Compound  Symmetry  System  Functional  Remark  Result  experimental value
TiIrSi2  Pmc21  -  PET-OMat-S (machine-learned potential)  -  compression modulus 173 GPa  -
titanium(III) nitride  P63/mmc  neutral C interstitial defect, 36-atom cell  SCAN  -  near-Fermi-level density of states (DOS, window half-width ≈ 0.4 eV) 0.330 states/eV per atom  -
NbMoN2(11-20) slab  P3m1  4.4 Å film  DFT (PBE)  -  near-Fermi-level density of states (DOS, window half-width ≈ 0.2 eV) 0.637 states/eV per atom  -
GaAlN2(11-20) slab  P3m1  6.3 Å film  DFT-LDA  -  valence band maximum below the vacuum level 6.1 eV  -
MnCo3  Pm-3m  (111) surface, 5.9 Å film  DFT (PBEsol)  doubtful  near-Fermi-level density of states (DOS, window half-width ≈ 0.2 eV) 1.722 states/eV per atom  -
BSb  F-43m  -  AM05  -  V/N 18 Å^3/atom  -
Hf3Ge2  P4/mbm  (100) surface, 10.6 Å film  DFT (PBEsol)  -  mean nearest-neighbour distance 2.680 angstrom; geometric slab thickness excluding atomic radii 9.204 angstrom; separation of the closest pair of atoms 2.587 angstrom  -
GeSi2N4  Pm  neutral antisite Ge on the Si sublattice (site 2 of 4), 28-atom cell  DFT (PBEsol)  -  average outward breathing displacement of the defect's nearest neighbours 0.073 angstrom; greatest distance moved by any host atom 0.081 angstrom  -
HfZrSi2(0 0 1) slab  P21/c  12.2 Å film  DFT (PBEsol)  -  near-Fermi-level density of states (DOS, window half-width ≈ 0.2 eV) 0.594 states/eV per atom  -
Chevrel-phase Mo6TlSe8  -  Br substitutional on Se (3-fold site), 1 in 16  PET-OMAD-S (machine-learned potential)  -  ΔE_sub -0.3 eV  -
aluminium nitride(10-10) slab  -  5.4 Å film  HSE06@PBE  -  valence band maximum below the vacuum level 6.6 eV  AlN (P63mc): ionisation energy = 9.5 eV (air-exposed epitaxial film, unchanged after sputter and anneal, synchrotron ARUPS)
orthorhombic palladium monogermanide(0 1 0) slab  -  3.6 Å film  PET-OMAD-S (machine-learned potential)  -  surface energy γ 1.1 J/m^2  -